DFT results

At the r2SCAN on r2SCAN+rVV10 geometries level, a free-standing (001) slab of polar orthorhombic (Pca21) HfO$_2$ with 6 cation layers (silicon substituted for hafnium in the surface cation layer on the negative polar side, 1 per 52 Å² (1×2) cell, each cell with 2 OH⁻ added on the positive side and 2 H⁺ on the negative, polar axis along c) (remark: not checked against measurements; includes a lasting rearrangement of the host) shows an E$_{sol}$ (α-cristobalite in, m-HfO$_2$ out) of -0.777 eV per Si.

At the PBEsol on r2SCAN+rVV10 geometries level, a free-standing (101) film of 6 cation layers cut from tetragonal (P42/nmc) Hf0.5Zr0.5O2 (indexed on a 3.6 × 3.6 × 5.2 Å cell, Hf and Zr in alternate planes, bare, doped with 1 Si for Hf per 45 Å² cell, dopants in the second cation layer) (remark: not checked against measurements) shows an E$_{sol}$ (α-cristobalite in, m-HfO$_2$ out) of 0.606 eV per Si and a change in vacuum-level offset upon doping (face nearer the dopants minus far face) of 0.16 eV.

According to r2SCAN+rVV10, a free-standing (100) slab of polar orthorhombic (Pca21) ZrO$_2$ with 6 cation layers (polar axis c, 1×2 cell, bare, doped with 1 Si for Zr per 51 Å² cell, dopants in the outermost cation layer) (remark: not checked against measurements) has an E$_{sol}$ (α-cristobalite in, m-ZrO$_2$ out) of -0.084 eV per Si and a change in vacuum-level offset upon doping (face nearer the dopants minus far face) of 0.87 eV.